When a (100) film of ZrCoPt2 (film thickness ca. 8 Å, Miller indices {110} in the underlying tetragonal lattice, Ir substitution at the outermost Co positions) is calculated with PBEsol, the mean distance to the nearest neighbour is 2.660 Å, the height between the outermost atoms is 5.937 Å and the distance from a replaced site to the nearest atom of the rest of the film is 2.724 Å.

We ran r2SCAN on BaFeRhAs2(100) surface (I-4m2) (6.0 Å thick film) and found that its mean distance to the nearest neighbour is 2.568 Å, its distance between the film's outermost nuclei is 4.484 Å and its shortest distance between two atoms is 2.323 Å.

We ran r2SCAN on MoRuNi(010) surface (P21/m) (8.4 Å thick film) and found that its mean distance to the nearest neighbour is 2.509 Å, its distance between the film's outermost nuclei is 6.256 Å and its shortest distance between two atoms is 2.490 Å.

When YTiGe(100) surface (I4/mmm) (4.0 Å thick film) is calculated with r2SCAN, the mean distance to the nearest neighbour is 2.719 Å, the distance between the film's outermost nuclei is 2.369 Å and the shortest distance between two atoms is 2.621 Å.

We ran PBEsol on the (100) surface of ErCo2Ge2 (I4/mmm) (7.8 Å film) and found that its mean distance to the nearest neighbour is 2.412 Å, its distance between the film's outermost nuclei is 6.226 Å and its shortest distance between two atoms is 2.261 Å.

We ran r2SCAN on In3PAs2(100) surface (Imm2) (6.4 Å thick film) and found that its mean distance to the nearest neighbour is 2.576 Å, its distance between the film's outermost nuclei is 4.810 Å and its shortest distance between two atoms is 2.519 Å.

When the (100) surface of Cd2SnGeAs4 (I-42m) (5.9 Å film) is calculated with r2SCAN, the mean distance to the nearest neighbour is 2.544 Å, the distance between the film's outermost nuclei is 5.859 Å and the shortest distance between two atoms is 2.452 Å.

We ran r2SCAN on TaNbC2(100) surface (P4/nmm) (6.3 Å thick film) and found that its mean distance to the nearest neighbour is 2.118 Å, its distance between the film's outermost nuclei is 4.709 Å and its shortest distance between two atoms is 2.077 Å.

When La2NiSb(010) surface (Pnma) (11.2 Å thick film) is calculated with r2SCAN, the mean distance to the nearest neighbour is 2.676 Å, the distance between the film's outermost nuclei is 9.200 Å and the shortest distance between two atoms is 2.432 Å.

We ran PBEsol on Cr3Co(001) surface (Cmcm) (8.0 Å thick film) (remark: doubtful) and found that its mean distance to the nearest neighbour is 2.359 Å, its distance between the film's outermost nuclei is 5.971 Å and its shortest distance between two atoms is 2.303 Å.

When Zr2CrN3(010) surface (Immm) (6.7 Å thick film) is calculated with PBEsol, the mean distance to the nearest neighbour is 2.147 Å, the distance between the film's outermost nuclei is 4.569 Å and the shortest distance between two atoms is 2.118 Å.

When a sheet of TlGeF2Br (P21/m) (layer count 1) is calculated with rVV10, the mean distance to the nearest neighbour is 2.242 Å, the height between the outermost atoms is 5.520 Å, the lattice constant a is 5.629 Å and the lattice constant b is 5.682 Å.

When the (110) surface of ScHfCuGa (F-43m) (9.2 Å film) is calculated with r2SCAN, the mean distance to the nearest neighbour is 2.726 Å, the distance between the film's outermost nuclei is 7.375 Å and the shortest distance between two atoms is 2.600 Å.

We ran PBEsol on a (111) film of Mn8N (thickness ≈ 8 Å, Ni substituted for the outermost Mn) and found that its mean distance to the nearest neighbour is 1.987 Å, its height between the outermost atoms is 6.099 Å and its distance from a replaced site to the nearest atom of the rest of the film is 1.831 Å.

We ran r2SCAN on L21 TiRu2Si(110) surface (14.7 Å thick film) and found that its mean distance to the nearest neighbour is 2.545 Å, its distance between the film's outermost nuclei is 12.74 Å and its shortest distance between two atoms is 2.468 Å.

When the (001) surface of NiBi2 (Pa-3) (9.7 Å film) is calculated with r2SCAN, the mean distance to the nearest neighbour is 2.634 Å, the distance between the film's outermost nuclei is 7.940 Å and the shortest distance between two atoms is 2.585 Å.